First-principles data

LaNiCuSi2 (I-4m2) by DFT-r2SCAN → colour parameter L* 70, CIELAB a* (+ red, − green) 2, CIELAB b* -4, metric chroma C*_ab 4
Ba2Ag4SbAs3 (P-4m2) by DFT-r2SCAN → colour parameter L* 66, CIELAB a* (+ red, − green) -6, CIELAB b* -6, metric chroma C*_ab 8
Ca2AgZn7 (P-4m2) by DFT-r2SCAN → colour parameter L* 92, CIELAB a* (+ red, − green) -1, CIELAB b* 8, metric chroma C*_ab 8
Sr3LaAg4 (P4/mmm) by DFT-r2SCAN → colour parameter L* 72, CIELAB a* (+ red, − green) 0.00, CIELAB b* -1, metric chroma C*_ab 1
VRh2Ir (Amm2) by DFT-r2SCAN → colour parameter L* 88, CIELAB a* (+ red, − green) -1, CIELAB b* -1, metric chroma C*_ab 2
TiTaSi (Fddd) by DFT-r2SCAN → colour parameter L* 77, CIELAB a* (+ red, − green) 1, CIELAB b* -1, metric chroma C*_ab 1
TlAgSbBr6 (P-31c) by r2SCAN+rVV10 → colour parameter L* 49, CIELAB a* (+ red, − green) -2, CIELAB b* -5, metric chroma C*_ab 6
Y2InN (Cmcm) by DFT-r2SCAN → colour parameter L* 73, CIELAB a* (+ red, − green) -1, CIELAB b* 0.00, metric chroma C*_ab 1